Compound & System & Theory & Remark & Bond dissociation energy D_0 [eV] \\
\hline
gas-phase dissociation SeMe(OSiMe3) → SeMe + OSiMe3 & - & r2SCAN-D4//ωB97X-D3(BJ) & not checked against measurements & 2.62 \\
gas-phase dissociation ScPhCl2 → ScCl2 + Ph & - & PBE0-D3(BJ)//ωB97X-D3(BJ) & not checked against measurements & 3.45 \\
Pt(CO)$_{3}$·NC5H5 → Pt(CO)$_{3}$ + NC5H5 (gas phase) & py: pyridine & B2GP-PLYP-D3(BJ)//ωB97X-D3(BJ) & not checked against measurements & 0.46 \\
the gas-phase dissociation FeCpH(CO) → FeCp(CO) + H & - & CCSD(T)//ωB97X-D3(BJ) & not checked against measurements; some of this molecule's thresholds have a large triples correction & 2.37 \\
the gas-phase dissociation Y(NH2)(OiPr)2 → Y(NH2)(OiPr) + OiPr & - & PBE0-D3(BJ)//ωB97X-D3(BJ) & not checked against measurements & 4.67 \\
gas-phase dissociation NbF4(NHtBu) → NbF3(NHtBu) + F & - & ωB97M-V//ωB97X-D3(BJ) & not checked against measurements & 5.19 \\
gas-phase dissociation MnCp(CO)(N2) → MnCp(N2) + CO & - & B2GP-PLYP-D3(BJ)//ωB97X-D3(BJ) & not checked against measurements; a ground state's spin is unsure; spin-contaminated & 1.36 \\
gas-phase dissociation LaCl2(NHtBu) → LaCl2 + NHtBu & - & PBE0-D3(BJ)//ωB97X-D3(BJ) & not checked against measurements & 3.88 \\
NbF$_{5}$(OH$_{2}$) → NbF$_{5}$ + H$_{2}$O (gas phase) & - & CCSD(T)//ωB97X-D3(BJ) & not checked against measurements & 0.82 \\
the gas-phase dissociation Co(CO)(NO)(PMe3) → Co(NO)(PMe3) + CO & - & r2SCAN-D4//ωB97X-D3(BJ) & not checked against measurements & 2.22 \\
gas-phase dissociation Sc(tBu)Cl$_{2}$ → ScCl$_{2}$ + tBu & - & ωB97M-V//ωB97X-D3(BJ) & not checked against measurements; unsure, as CCSD(T) disagrees & 2.57 \\
gas-phase dissociation AsMe2(SiMe3) → AsMe(SiMe3) + CH3 & - & r2SCAN-D4//ωB97X-D3(BJ) & not checked against measurements & 2.45 \\
Co(CF$_{3}$)(CO)$_{3}$ → Co(CF$_{3}$)(CO)$_{2}$ + CO (gas phase) & - & B2GP-PLYP-D3(BJ)//ωB97X-D3(BJ) & not checked against measurements; a ground state's spin is unsure & 1.86 \\
gas-phase dissociation Mn(OH)(Me-amd) → Mn(Me-amd) + OH & Me-amd: N,N'-dimethylacetamidinato & ωB97M-V//ωB97X-D3(BJ) & not checked against measurements & 4.50 \\
gas-phase dissociation ScCl2(OtBu) → ScCl2 + OtBu & - & B2GP-PLYP-D3(BJ)//ωB97X-D3(BJ) & not checked against measurements & 5.47 \\
gas-phase dissociation CrO2Et2 → Cr(O)Et2 + O & - & CCSD(T)//ωB97X-D3(BJ) & not checked against measurements; some of this molecule's thresholds have a large triples correction & 5.77 \\
the gas-phase dissociation YH(NEtMe)2 → Y(NEtMe)2 + H & - & B2GP-PLYP-D3(BJ)//ωB97X-D3(BJ) & not checked against measurements & 2.97 \\
YCl$_{3}$(pyridine) → YCl$_{2}$(pyridine) + Cl• (gas phase) & py: pyridine & r2SCAN-D4//ωB97X-D3(BJ) & not checked against measurements & 5.15 \\
gas-phase dissociation RuH(iPr-amd)(CO)2 → RuH(iPr-amd)(CO) + CO & iPr-amd: N,N'-diisopropylacetamidinato & r2SCAN-D4//ωB97X-D3(BJ) & not checked against measurements & 2.56 \\
the gas-phase dissociation C2F5CH=CH2 → C2F5 + C2H3 & parent molecule: 3,3,4,4,4-pentafluoro-1-butene & CCSD(T)//ωB97X-D3(BJ) & not checked against measurements & 4.57 \\